DFT results

DFT-HSE06 run on beta-trisilicon tetranitride (space group P6_3/m), P(Si)-H(i) complex, spin magnetic moments of 0 and 1 μB in charge states +2 and +1, respectively, metastable in charge state +2 (remark: it has rearranged away from the named sites; one charge is never the lowest (negative U); the pair isn't bound at some charges) finished: total mass-weighted distortion ΔQ (+2/+1) = 1.90 amu^½ Å, largest atomic displacement between the +2 and +1 charge states = 1.16 Å
DFT-r2SCAN run on low quartz (silicon(IV) oxide), Si(i), spin magnetic moments of 0 and 1 μB in charge states +4 and +3, respectively, metastable in charge state +3 (remark: one charge is never the lowest (negative U); an unsure charge correction) finished: total mass-weighted distortion ΔQ (+4/+3) = 7.17 amu^½ Å, largest atomic displacement between the +4 and +3 charge states = 0.65 Å